First-principles data

Task: estimate the LDA result for FeSe in P63mc.
Answer: magnetic moment per atom 0.60 Bohr magnetons per atom

Q: What does vdW-DF-C09 give for MnB2VO6 in R-3 (+1.12% shear strain between [11-20] and [1-100])?
A: The magnetic moment per atom is 0.60 Bohr magnetons per atom.

Q: What does LDA give for CoNi2RhAl4 in Fmm2, #42?
A: The magnetic moment per atom is 0.01 Bohr magnetons per atom.

Q: What does GGA-PBE give for Y3NiC4 in Immm, #71?
A: The magnetic moment per atom is 0.00 Bohr magnetons per atom.